Simulation summary

[MACE-MPA-0 (machine-learned potential)] ordered Ta₀.₂₅Nb₀.₇₅Se₂ (P2/m): volume per atom = 22.3 Å³/atom